Calculated properties

Task: estimate the r2SCAN+SOC result for a (001) slab of Ge2 Y1 Zn2 (Cmcm, No. 63) (7.9 Å thick film).
Answer: work function 4.03 eV

Task: estimate the GGA-PBEsol result for a (010) slab of Ba2 S3 Y1 (C2/m, No. 12) (12.6 Å thick film).
Answer: work function 2.58 eV

Q: What does GGA-PBEsol give for a (110) slab of In1 Nb2 Ru3 (P4/mmm, No. 123) (9.0 Å thick film)?
A: The work function is 4.57 eV.

Task: estimate the BEEF-vdW result for the (110) surface of Ag2CuIn4 (C2/m) (12.2 Å film).
Answer: work function 4.20 eV

Q: What does r2SCAN+rVV10 give for a (110) slab of Al2 Sc3 Zn1 (P4/mmm, No. 123) (4.6 Å thick film) (remark: doubtful: the cells may differ in a second way, such as a distortion that only some of them made, so their differences needn't come from the stated change)?
A: The work function is 3.44 eV.

Q: What does r²SCAN give for the (0001) surface of VSn2 (P6422) (9.7 Å film) (remark: doubtful)?
A: The work function is 4.24 eV.

Q: What does BEEF-vdW give for a (001) slab of Ir8 Pd1 (I4/mmm, No. 139) (7.7 Å thick film)?
A: The work function is 5.72 eV.

Q: What does mBEEF give for a (110) slab of Fe1 Pt1 Ti2 (P4/mmm, No. 123) (4.0 Å thick film)?
A: The work function is 4.40 eV.

Task: estimate the EV93 result for a (11-20) slab of N4 Nb2 Ta1 V1 (P-6m2, No. 187) (4.3 Å thick film).
Answer: work function 3.45 eV

Q: What does LDA give for a (10-10) film of RbVBr3 (about 13 Å thick)?
A: The work function is 2.47 eV.

Q: What does HSEsol give for a (100) thin film of Ag3 Au2 (around 10 angstroms thick, outermost silver swapped out for cadmium)?
A: The work function is 4.55 eV.

Q: What does mTASK give for a (010) thin film of In1 Pt5 (~12 Å thick)?
A: The work function is 5.17 eV.

Q: What does HSE06 give for a (010) slab of Cu1 Ga1 Zn3 (Cmcm, No. 63) (17.2 Å thick film)?
A: The work function is 3.98 eV.

Q: What does HSEsol give for a (110) slab of Co1 Y2 Zn1 (P4/mmm, No. 123) (4.8 Å thick film) (remark: doubtful)?
A: The work function is 3.22 eV.

Q: What does LDA give for a (311) slab of fluorite-type AuIn2 (7.9 Å thick film)?
A: The work function is 4.44 eV.

Task: estimate the GGA-PBEsol result for the (100) surface of Fe4Co4Ni5 (I4/m) (8.9 Å film).
Answer: work function 4.50 eV

Task: estimate the r²SCAN result for a (100) slab of Mo1 N2 Ti3 (C2/m, No. 12) (12.7 Å thick film).
Answer: work function 3.32 eV

Q: What does LDA give for a (100) thin film of Cu3 Pd1 (around 7 angstroms thick, outermost copper swapped out for lithium)?
A: The work function is 3.72 eV.

Q: What does GGA-PBEsol give for a (100) slab of Ni2 Sn1 Tb2 (P4/mbm, No. 127) (7.2 Å thick film)?
A: The work function is 3.01 eV.

Q: What does GGA-PBEsol give for As substituting for Te (5-fold site) in a sheet of InSbTe2 (1 in 16)?
A: The work function is 4.03 eV.

Q: What does r2SCAN+rVV10 give for a (100) slab of Co2 Pt1 W1 (I-4m2, No. 119) (3.7 Å thick film)?
A: The work function is 4.86 eV.

Q: What does r2SCAN+SOC give for the point defect Bi(Te) (site 1 of 3) in a sheet of Te3 V2 (dopant: Bi, 16.7%) (remark: doubtful)?
A: The work function is 4.53 eV.

Task: estimate the r²SCAN result for the (100) surface of Ta2NbWRu2 (Cmmm) (6.7 Å film).
Answer: work function 4.66 eV

Q: What does r²SCAN give for a (100) slab of C4 Mo1 Ti3 (I4/mmm, No. 139) (10.7 Å thick film)?
A: The work function is 3.94 eV.

Q: What does r²SCAN give for a (001) thin film of Mg2 Ni1 Y1 (thickness: approx. 12 Å, indexing: ordered cell)?
A: The work function is 3.20 eV.

Task: estimate the SCAN+rVV10 result for a (11-20) slab of 4H hexagonal elemental silver (4.3 Å thick film).
Answer: work function 4.40 eV
Experimentally, Ag (phase not stated) has a work function of 4.26 eV (relatively uncertain value, photoemission).

Task: estimate the GGA-PBEsol result for the (100) surface of SrIn2Bi (Pmmn) (9.7 Å film).
Answer: work function 3.47 eV

Task: estimate the r²SCAN result for a (11-20) slab of Ca1 In2 La1 Pt4 (P-6m2, No. 187) (6.9 Å thick film).
Answer: work function 3.60 eV

Q: What does HSEsol give for a (0001) slab of Au2 Mg4 Pd1 (R-3m, No. 166) (14.6 Å thick film)?
A: The work function is 3.53 eV.

Task: estimate the HSE06 result for a (110) slab of Al3 Mn2 Ni1 (P4/mmm, No. 123) (5.9 Å thick film).
Answer: work function 4.55 eV

Task: estimate the r²SCAN result for the (001) surface of Sr2PdIn2 (C2/m) (11.0 Å film).
Answer: work function 3.09 eV

Task: estimate the HSE06 result for a (100) slab of Au1 Cu1 Ge2 La1 (I-4m2, No. 119) (10.7 Å thick film).
Answer: work function 3.99 eV